Computed values

When ordered La4AlSbSe0.5S1.5 in C2/m is calculated with hybrid DFT (HSE06), the theoretical E_g is 0.00 eV.